HSE06-D3(BJ)//r2SCAN+rVV10 predicts that the reaction O-H* + Mo(PhEt)2 → O-Mo(PhEt)(PhEt·H)* (Mo(PhEt)2 = bis(ethylbenzene)molybdenum) on amorphous HfO2 with 6.7 OH/nm² (1.19 nm² supercell) (remark: not checked against measurements; one patch of a glass that a learned potential made) has a reaction energy to the adsorbed products, relative to the separated reactants of -0.98 eV.

r2SCAN+rVV10 gives the reaction O-[C3H9Si]* + Hf(NMe2)4 → O-Hf(NMe2)3* + [C3H9Si]NMe2 (Hf(NMe2)4 = tetrakis(dimethylamido)hafnium) at a full inhibitor layer of (dimethylamino)trimethylsilane (bound by SiMe3(NMe2) → SiC3H9* + C2H6N*; 1.1 per nm²) on Ru(0001), with a quarter layer of O in hcp hollows (2×2) (1.76 nm² cell) (remark: not checked against measurements) a reaction energy to the adsorbed products, relative to the separated reactants of -2.17 eV.

RPBE//r2SCAN+rVV10 gives the reaction C8H11O2Si* + H2 → C8H12O2Si + H* at a full inhibitor layer of trimethoxy(phenyl)silane (bound by SiPh(OMe)3 → SiC8H11O2* + CH3O*; 1.1 per nm²) on clean TiN(100) surface (1.78 nm² supercell) (remark: r2SCAN+rVV10 missed its lab check on layers' densities and losses; other bonds change too) a net reaction energy with reactants and products at infinite separation of -0.02 eV.

rev-vdW-DF2//r2SCAN+rVV10 gives the reaction WF6 → WF5* + F* at a full inhibitor layer of acetic acid (bound by AcOH → C2H3O2* + ½ H2; 7.4 per nm²), less one molecule per cell, on clean (110) facet of W (1.48 nm² supercell) (remark: not checked against measurements; the inhibitors move aside, over an unknown barrier) a reaction energy to the adsorbed products, relative to the separated reactants of 0.23 eV.